{"compound": "SrMg2P2O8", "space_group": "P-3", "method": "PBEsol", "elastic constant C33 [GPa]": 117.2, "elastic constant C44 [GPa]": 25.51, "isotropic Poisson ratio (VRH)": 0.345, "longitudinal sound speed in the polycrystalline material [km s⁻¹]": 6.346, "transverse wave speed c_T in a polycrystalline solid [km s⁻¹]": 3.086, "Debye characteristic temperature from elastic data [K]": 425.2}
{"compound": "C9H5N", "space_group": "P-1", "system": "external pressure of 1.5 GPa", "method": "HSE06+D3(BJ)", "calculated band gap E_g [eV]": 3.7}